Calculated properties

## hexagonal Cs<sub>3</sub>Rh<sub>2</sub>H<sub>9</sub> [P6<sub>3</sub>/mmc, No. 194]
r2SCAN+SOC results
VB spin splitting: 0.00 meV
valence-band spin-splitting strength α<sub>v</sub>: 0.00 eV Å
conduction-band spin splitting: 0.00 meV
conduction band spin splitting parameter α<sub>c</sub>: 0.00 eV Å

## orthorhombic TaO<sub>2</sub>Br [Cmcm, No. 63]
r2SCAN+SOC results
VB spin splitting: 0.00 meV
valence-band spin-splitting strength α<sub>v</sub>: 0.00 eV Å
conduction-band spin splitting: 0.00 meV
conduction band spin splitting parameter α<sub>c</sub>: 0.00 eV Å

## monoclinic C<sub>10</sub>H<sub>18</sub>BaN<sub>2</sub>O<sub>18</sub> [C2/m, No. 12]
r2SCAN+SOC results
VB spin splitting: 0.00 meV
valence-band spin-splitting strength α<sub>v</sub>: 0.00 eV Å
conduction-band spin splitting: 0.00 meV
conduction band spin splitting parameter α<sub>c</sub>: 0.00 eV Å

## monoclinic Ca<sub>6</sub>AsP<sub>2</sub>I<sub>3</sub> [C2/m, No. 12]
r2SCAN+SOC results
VB spin splitting: 0.00 meV
valence-band spin-splitting strength α<sub>v</sub>: 0.00 eV Å
conduction-band spin splitting: 0.00 meV
conduction band spin splitting parameter α<sub>c</sub>: 0.00 eV Å

## trigonal AcScMoO<sub>6</sub> [P312, No. 149]
r2SCAN+SOC results
VB spin splitting: 6 meV
valence-band spin-splitting strength α<sub>v</sub>: 0.15 eV Å
conduction-band spin splitting: 1 meV

## monoclinic BiHgO<sub>2</sub>Br [P2<sub>1</sub>/m, No. 11]
r2SCAN+SOC results
VB spin splitting: 0.00 meV
valence-band spin-splitting strength α<sub>v</sub>: 0.00 eV Å
conduction-band spin splitting: 0.00 meV
conduction band spin splitting parameter α<sub>c</sub>: 0.00 eV Å

## monoclinic N<sub>3</sub>H [Cc, No. 9]
r2SCAN+SOC results
VB spin splitting: 0.00 meV
conduction-band spin splitting: 1 meV

## K2SeO4 [Fddd]
r2SCAN+SOC results
VB spin splitting: 0.00 meV
valence-band spin-splitting strength α<sub>v</sub>: 0.00 eV Å
conduction-band spin splitting: 0.00 meV
conduction band spin splitting parameter α<sub>c</sub>: 0.00 eV Å

## triclinic C<sub>12</sub>H<sub>11</sub>BrO<sub>4</sub> [P-1, No. 2]
r2SCAN+SOC results
VB spin splitting: 0.00 meV
valence-band spin-splitting strength α<sub>v</sub>: 0.00 eV Å
conduction-band spin splitting: 0.00 meV
conduction band spin splitting parameter α<sub>c</sub>: 0.00 eV Å

## rhombohedral NiS<sub>2</sub> [R-3m, No. 166]
r2SCAN+SOC results
VB spin splitting: 0.00 meV
valence-band spin-splitting strength α<sub>v</sub>: 0.00 eV Å
conduction-band spin splitting: 0.00 meV
conduction band spin splitting parameter α<sub>c</sub>: 0.00 eV Å

## trigonal La<sub>3</sub>Zn<sub>3</sub>SbSi<sub>2</sub>O<sub>14</sub> [P321, No. 150]
r2SCAN+SOC results
VB spin splitting: 0.00 meV
conduction-band spin splitting: 0.00 meV

## monoclinic K<sub>6</sub>HBr<sub>5</sub> [C2/m, No. 12]
r2SCAN+SOC results
VB spin splitting: 0.00 meV
valence-band spin-splitting strength α<sub>v</sub>: 0.00 eV Å
conduction-band spin splitting: 0.00 meV
conduction band spin splitting parameter α<sub>c</sub>: 0.00 eV Å

## monoclinic Rb<sub>2</sub>B<sub>2</sub>S<sub>7</sub> [C2/c, No. 15]
r2SCAN+SOC results
VB spin splitting: 0.00 meV
valence-band spin-splitting strength α<sub>v</sub>: 0.00 eV Å
conduction-band spin splitting: 0.00 meV
conduction band spin splitting parameter α<sub>c</sub>: 0.00 eV Å

## GeP2S6 [R3]
r2SCAN+SOC results
VB spin splitting: 8 meV
conduction-band spin splitting: 0.00 meV

## rhombohedral LiInSe<sub>2</sub> [R-3m, No. 166]
r2SCAN+SOC results
VB spin splitting: 0.00 meV
valence-band spin-splitting strength α<sub>v</sub>: 0.00 eV Å
conduction-band spin splitting: 0.00 meV
conduction band spin splitting parameter α<sub>c</sub>: 0.00 eV Å

## K2RbSbF6 [R3]
r2SCAN+SOC results
VB spin splitting: 1 meV
conduction-band spin splitting: 0.00 meV

## orthorhombic Sr<sub>2</sub>LaGaO<sub>5</sub> [Fmmm, No. 69]
r2SCAN+SOC results
VB spin splitting: 0.00 meV
valence-band spin-splitting strength α<sub>v</sub>: 0.00 eV Å
conduction-band spin splitting: 0.00 meV
conduction band spin splitting parameter α<sub>c</sub>: 0.00 eV Å

## Na3AsBr6 [P2_1/c]
r2SCAN+SOC results
VB spin splitting: 0.00 meV
valence-band spin-splitting strength α<sub>v</sub>: 0.00 eV Å
conduction-band spin splitting: 0.00 meV
conduction band spin splitting parameter α<sub>c</sub>: 0.00 eV Å

## orthorhombic K<sub>4</sub>SrSi<sub>3</sub>O<sub>9</sub> [Ama2, No. 40]
r2SCAN+SOC results
VB spin splitting: 1 meV
conduction-band spin splitting: 0.00 meV

## Na2B2S5 [Pnma]
r2SCAN+SOC results
VB spin splitting: 0.00 meV
valence-band spin-splitting strength α<sub>v</sub>: 0.00 eV Å
conduction-band spin splitting: 0.00 meV
conduction band spin splitting parameter α<sub>c</sub>: 0.00 eV Å

## NaAg(CN)2 [C2/c]
r2SCAN+SOC results
VB spin splitting: 0.00 meV
valence-band spin-splitting strength α<sub>v</sub>: 0.00 eV Å
conduction-band spin splitting: 0.00 meV
conduction band spin splitting parameter α<sub>c</sub>: 0.00 eV Å

## monoclinic LiPO<sub>3</sub> [P2<sub>1</sub>/c, No. 14]
r2SCAN+SOC results
VB spin splitting: 0.00 meV
valence-band spin-splitting strength α<sub>v</sub>: 0.00 eV Å
conduction-band spin splitting: 0.00 meV
conduction band spin splitting parameter α<sub>c</sub>: 0.00 eV Å

## trigonal BaNbVO<sub>6</sub> [P3, No. 143]
r2SCAN+SOC results
VB spin splitting: 0.00 meV
conduction-band spin splitting: 15 meV

## monoclinic TlZnAsO<sub>4</sub> [P2<sub>1</sub>, No. 4]
r2SCAN+SOC results
VB spin splitting: 2 meV
conduction-band spin splitting: 14 meV

## tetragonal Rb<sub>2</sub>AsI<sub>5</sub> [I4mm, No. 107]
r2SCAN+SOC results
VB spin splitting: 190 meV
valence-band spin-splitting strength α<sub>v</sub>: 1.1 eV Å
conduction-band spin splitting: 0.00 meV
conduction band spin splitting parameter α<sub>c</sub>: 0.08 eV Å

## CaYCuSeS2 [Cmcm]
r2SCAN+SOC results
VB spin splitting: 0.00 meV
valence-band spin-splitting strength α<sub>v</sub>: 0.00 eV Å
conduction-band spin splitting: 0.00 meV
conduction band spin splitting parameter α<sub>c</sub>: 0.00 eV Å

## monoclinic CaY<sub>2</sub>PdO<sub>6</sub> [P2<sub>1</sub>/c, No. 14]
r2SCAN+SOC results
VB spin splitting: 0.00 meV
valence-band spin-splitting strength α<sub>v</sub>: 0.00 eV Å
conduction-band spin splitting: 0.00 meV
conduction band spin splitting parameter α<sub>c</sub>: 0.00 eV Å

## tetragonal Cs<sub>2</sub>CuCl<sub>5</sub> [I4mm, No. 107]
r2SCAN+SOC results
VB spin splitting: 0.00 meV
conduction-band spin splitting: 0.00 meV

## orthorhombic SrSiN<sub>2</sub> [Cmce, No. 64]
r2SCAN+SOC results
VB spin splitting: 0.00 meV
valence-band spin-splitting strength α<sub>v</sub>: 0.00 eV Å
conduction-band spin splitting: 0.00 meV
conduction band spin splitting parameter α<sub>c</sub>: 0.00 eV Å

## Li2AgNbS4 [Pmn21]
r2SCAN+SOC results
VB spin splitting: 17 meV
valence-band spin-splitting strength α<sub>v</sub>: 0.13 eV Å
conduction-band spin splitting: 0.00 meV

## CsAc(SO4)2 [P21/m]
r2SCAN+SOC results
VB spin splitting: 0.00 meV
valence-band spin-splitting strength α<sub>v</sub>: 0.00 eV Å
conduction-band spin splitting: 0.00 meV
conduction band spin splitting parameter α<sub>c</sub>: 0.00 eV Å

## cubic Ba<sub>2</sub>Ge [Fm-3m, No. 225]
r2SCAN+SOC results
VB spin splitting: 0.00 meV
valence-band spin-splitting strength α<sub>v</sub>: 0.00 eV Å
conduction-band spin splitting: 0.00 meV
conduction band spin splitting parameter α<sub>c</sub>: 0.00 eV Å